First-principles data

## andalusite (Al2SiO5), Ga atom occupying a Si lattice site, 1-in-4 replacement
DD-RSH-CAM results
remark: doubtful
calculated widest band gap in the vicinity of the Fermi level: 6.136 eV
experimental value: undoped Al2SiO5 (andalusite, Pnnm): band gap = 9.2 eV (300 K, normal-incidence specular reflectance)

## RbGeVCl6 [P312, trigonal], neutral He interstitial, 27-site supercell
r2SCAN meta-GGA results
calculated widest band gap in the vicinity of the Fermi level: 2.061 eV
calculated gap between the highest occupied and lowest unoccupied levels: 0.348 eV